Q: What does HSE06-D3(BJ)//r2SCAN+rVV10 give for the reaction O-[C3H9Si]* + AlEt3 → O-AlEt2* + [C3H9Si]Et (AlEt3 = triethylaluminium) at a full inhibitor layer of (dimethylamino)trimethylsilane (bound by SiMe3(NMe2) + H* → SiC3H9* + C2H7N; 2.8 per nm²) on amorphous SiO₂ surface bearing 4.1 OH groups per nm² (supercell area of 1.45 nm²) (remark: not checked against measurements; one patch of a glass that a learned potential made; the slab has a lower form)?
A: The energy of the transition state with respect to the separated reactants is 1.29 eV, the activation energy from the adsorbed state is 2.05 eV, the energy change of reaction from isolated reactants to adsorbed products is -1.88 eV and the energy of the separated products relative to the separated reactants is -1.31 eV.

Task: estimate the HSE06 on r2SCAN geometries result for a Ga atom (bonded to 5 O; 3.36 Å from the defect) at an O vacancy (charge +2; the missing O was bonded to 1 In, 1 Ga and 2 Zn; nearest metals Zn at 2.1 Å, Zn at 2.3 Å, In at 2.5 Å, Zn at 3.0 Å and Ga at 3.1 Å) in InGaZnO₄ quenched into the amorphous state at 3 K ps⁻¹ (remark: such values missed their lab check; a learned potential made the glass; includes a lasting rearrangement of the glass).
Answer: ⁷¹Ga quadrupolar coupling constant C_Q -6.6 MHz